Simulation summary

crystal & symmetry & functional & remark & energy of formation [eV per atom] \\
\hline
K2H2SSe & P-1 & r²SCAN+D3(BJ) & doubtful: it includes the strain energy of another functional's geometry & -0.90 \\